compound, space group, theory, result, lab value
Rh2Pd2Be3Al, P4/mmm, r²SCAN, density 8.52 g/cm³; cohesive energy 5.04 eV/atom; states at Fermi level 0.159 per eV per atom, -
ZrBeB, P-6m2, r2SCAN+rVV10, density 5.26 g/cm³; energy above competing phases 20 meV/atom; cohesive energy 6.03 eV/atom; states at Fermi level 0.35 per eV per atom, -
CaSbS2I, C2/m, rev-vdW-DF2, density 4.16 g/cm³; energy above competing phases 29 meV/atom, -
La3Ni2Ge2P, R-3m, r²SCAN, density 6.45 g/cm³; energy above competing phases 28 meV/atom; cohesive energy 5.03 eV/atom; states at Fermi level 0.78 per eV per atom, -
rhenium trioxide, P6322, r²SCAN, density 8.60 g/cm³; energy above competing phases 83 meV/atom; states at Fermi level 0.20 per eV per atom, ReO3 (Pm-3m): density = 7.43 g/cm³
BiCuHgS3, Pc, r2SCAN+rVV10, density 6.88 g/cm³; energy above competing phases 51 meV/atom; cohesive energy 3.06 eV/atom, -
Br3Cl, Pma2, r2SCAN+D4, density 3.44 g/cm³; energy above competing phases 18 meV/atom, -
DyRhBi, F-43m, GGA-PBEsol, density 11.14 g/cm³; states at Fermi level 1.01 per eV per atom, -
CaIn2N2, P63/mmc, r²SCAN, density 6.08 g/cm³; cohesive energy 3.87 eV/atom, -
barium disilicide, P6/mmm, r2SCAN+rVV10, density 4.31 g/cm³; cohesive energy 4.38 eV/atom; states at Fermi level 0.603 per eV per atom, "BaSi2 (orthorhombic BaSi2 type, Pnma): density = 3.54 g/cm³"
NaTaSe2, P63/mmc, r2SCAN+rVV10, density 7.56 g/cm³; energy above competing phases 15 meV/atom; cohesive energy 4.81 eV/atom, -
CuAt, F-43m, r2SCAN+rVV10, density 7.65 g/cm³; energy above competing phases 62 meV/atom, -
rutile ZnF2, P42/mnm, r²SCAN, density 4.96 g/cm³; energy above competing phases -2559 meV/atom; cohesive energy 3.67 eV/atom, "density = 4.9 g/cm³ (tetragonal), cohesive energy = 244.8 kcal/mol (experimental atomization energy per formula unit)"
half-Heusler LiInGe, F-43m, r²SCAN, density 5.12 g/cm³; energy above competing phases -71 meV/atom; cohesive energy 2.95 eV/atom; states at Fermi level 0.00 per eV per atom, -
Sc5Rh2In4, Pbam, r²SCAN, density 6.56 g/cm³; energy above competing phases -4 meV/atom; cohesive energy 4.46 eV/atom; states at Fermi level 0.46 per eV per atom, -
barium carbonate, R3m, r²SCAN, density 4.38 g/cm³; energy above competing phases 21 meV/atom; cohesive energy 6.06 eV/atom, "BaCO3 (witherite, Pnma): density = 4.3 g/cm³"
Ca13Mg8Te7O42, Cm, r²SCAN, density 4.65 g/cm³; energy above competing phases 30 meV/atom; cohesive energy 5.02 eV/atom, -
SmSCl, Pmmn, r2SCAN+rVV10, density 4.38 g/cm³; energy above competing phases 60 meV/atom, -
NaNbO3, Pmc21, r2SCAN+rVV10, density 4.64 g/cm³; energy above competing phases -51 meV/atom; cohesive energy 6.07 eV/atom, "NaNbO3 (orthorhombic, Pbcm): density = 4.55 g/cm³"
ScFeRh2, Fm-3m, r²SCAN, density 8.57 g/cm³; cohesive energy 5.51 eV/atom; states at Fermi level 0.446 per eV per atom, -
RbSb, P212121, r2SCAN+rVV10, density 4.11 g/cm³; energy above competing phases -41 meV/atom; cohesive energy 2.38 eV/atom, density = 4.08 g/cm³ (X-ray)
LiSc(CN2)2, C2/m, GGA-PBEsol, density 2.45 g/cm³, -
titanium dioxide, I4/mmm, r²SCAN, density 3.73 g/cm³; energy above competing phases 44 meV/atom; cohesive energy 6.74 eV/atom, TiO2 (orthorhombic): density = 4170 kg/m³ (293 K); TiO2 (phase not stated): cohesive energy = 435 kcal/mol
TlScTe3, P21/c, r²SCAN, density 5.98 g/cm³; energy above competing phases 73 meV/atom; cohesive energy 3.38 eV/atom, -